DFT results

Formula  Space group  System  Method  Average volume per atom [Å^3/atom]
strontium molybdate(IV) (SrMoO3)  #221  at 20 GPa  PET-OMAD-S (machine-learned potential)  11.3